First-principles data

SiO2/Si(001), Si atom (bonded to 1 H at 1.69 Å and 4 Si at 2.34 to 2.54 Å; bonded to the added H; 8.0 Å into the Si from the other interface) at interstitial H (charge -1; 8.9 Å into the Si from the interface) in a stack | DFT-HSE06 (remark: one small model of the interface) | IAO partial charge on Si in the ground state 0.08 e